Q: What does HSE06 + SOC give for CB electrons in InBiS<sub>3</sub> in P2<sub>1</sub>/m?
A: The largest ratio of power factor to scattering time at 300 K is 3.2 ×10¹⁰ W/(m K² s), the largest ratio of power factor to scattering time at 600 K is 9.1 ×10¹⁰ W/(m K² s) and the largest ratio of power factor to scattering time at 900 K is 14 ×10¹⁰ W/(m K² s).

Task: estimate the r²SCAN + SOC result for electrons in Ag2GeTeO6 in R3 (remark: The undoped crystal's own electrons and holes change the coefficient by 10 μV/K or more up to 10¹⁸ per cm³ at 900 K, and the second set's often at heavier doping and lower temperature too. Those values hang on the gap, and on giving electrons and holes the same relaxation time. r2SCAN usually makes a gap too narrow. HSE06 gives these bands a gap of 1.97 eV).
Answer: largest ratio of power factor to scattering time at 300 K 2.2 ×10¹⁰ W/(m K² s), largest ratio of power factor to scattering time at 600 K 6.0 ×10¹⁰ W/(m K² s) and largest ratio of power factor to scattering time at 900 K 11 ×10¹⁰ W/(m K² s)

Q: What does r²SCAN + SOC give for CB electrons in Nb<sub>2</sub>O<sub>5</sub> in C2?
A: The largest ratio of power factor to scattering time at 300 K is 10 ×10¹⁰ W/(m K² s), the largest ratio of power factor to scattering time at 600 K is 30 ×10¹⁰ W/(m K² s) and the largest ratio of power factor to scattering time at 900 K is 48 ×10¹⁰ W/(m K² s).

Task: estimate the HSE06 + SOC result for CB electrons in SnZnCu<sub>2</sub>Te<sub>2</sub>Se<sub>2</sub> in Fmm2.
Answer: largest ratio of power factor to scattering time at 300 K 2.3 ×10¹⁰ W/(m K² s), largest ratio of power factor to scattering time at 600 K 7.2 ×10¹⁰ W/(m K² s) and largest ratio of power factor to scattering time at 900 K 15 ×10¹⁰ W/(m K² s)

Task: estimate the HSE06 + SOC result for CB electrons in Mo<sub>2</sub>Sr<sub>5</sub>N<sub>7</sub> in P-1.
Answer: largest ratio of power factor to scattering time at 300 K 8.5 ×10¹⁰ W/(m K² s), largest ratio of power factor to scattering time at 600 K 15 ×10¹⁰ W/(m K² s) and largest ratio of power factor to scattering time at 900 K 18 ×10¹⁰ W/(m K² s)

Q: What does HSE06 + SOC give for positive charge carriers (holes) in Ag<sub>3</sub>LiO<sub>2</sub> in Ibam?
A: The largest ratio of power factor to scattering time at 300 K is 7.9 ×10¹⁰ W/(m K² s), the largest ratio of power factor to scattering time at 600 K is 20 ×10¹⁰ W/(m K² s) and the largest ratio of power factor to scattering time at 900 K is 32 ×10¹⁰ W/(m K² s).

Task: estimate the HSE06 + SOC result for CB electrons in GaInF<sub>4</sub> in C2/c.
Answer: maximum power factor divided by relaxation time at 300 K with a Seebeck coefficient magnitude of at least 100 μV/K 3.0 ×10¹⁰ W/(m K² s) and maximum power factor divided by relaxation time at 600 K with a Seebeck coefficient magnitude of at least 100 μV/K 31 ×10¹⁰ W/(m K² s)

Q: What does HSE06 + SOC give for positive charge carriers (holes) in In<sub>2</sub>Se<sub>5</sub> in Cc?
A: The largest ratio of power factor to scattering time at 300 K is 8.2 ×10¹⁰ W/(m K² s), the largest ratio of power factor to scattering time at 600 K is 15 ×10¹⁰ W/(m K² s) and the largest ratio of power factor to scattering time at 900 K is 18 ×10¹⁰ W/(m K² s).